Computed values

pyrite-type CdSe2
functional: HSE06 hybrid DFT
calculated least direct gap: 1.72 eV

RhSnS (rhodium tin sulfide) [P21/c]
functional: HSE06 hybrid DFT
calculated least direct gap: 0.90 eV

ordered AgGa0.5Al0.5O2 [P-3m1]
functional: HSE06 hybrid DFT
calculated least direct gap: 3.79 eV

LaCoN3 [C2/m]
functional: HSE06 hybrid DFT
calculated least direct gap: 1.81 eV
calculated band gap with spin-orbit coupling: 1.36 eV